## BaFe2Al9 (#191), -0.5% isotropic strain within the (0001) plane
PET-MAD-S 1.6 (machine-learned potential) results
strain energy per atom: 0.436 meV/atom
mean in-plane stress σ∥ (positive = tensile): -0.780 GPa

## CuZrWO6 (#102), +2% isotropic strain within the (110) plane
DFT-PBEsol results
remark: doubtful
strain energy per atom: 8.707 meV/atom

## 3R-MoS2 (R3m), +2.25% biaxial strain in the (0001) plane, other dimensions held
GFN1-xTB (tight binding) results
remark: doubtful: it relaxed to a cell whose proportions differ from the given one's by over 8%
strain energy per atom: 10.56 meV/atom
mean in-plane stress σ∥ (positive = tensile): 4.063 GPa

## orthorhombic calcium titanate (#62), +2% biaxial strain parallel to (001), zero out-of-plane strain
DFT-PBEsol results
strain energy per atom: 11.33 meV/atom
mean in-plane stress σ∥ (positive = tensile): 8.004 GPa

## corundum-type indium oxide, strained +4.5% in shear between [1-100] and [0001]
DFT-r2SCAN results
strain energy per atom: 5.274 meV/atom
tangential stress: 2.914 GPa

## GeSi2N4 (#9), [001] axis strained uniaxially by -1%
DFT-PBEsol results
strain energy per atom: 1.476 meV/atom
uniaxial stress (+ tensile, − compressive): -4.503 GPa

## CaMgF4 (#123), +1% isotropic strain within the (100) plane
DFT-PBE results
strain energy per atom: 0.768 meV/atom
mean in-plane stress σ∥ (positive = tensile): 1.409 GPa

## ScGaMgO4 (#160), +4.5% biaxial strain parallel to (10-10), zero out-of-plane strain
DFT-PBE results
strain energy per atom: 44.57 meV/atom
mean in-plane stress σ∥ (positive = tensile): 12.73 GPa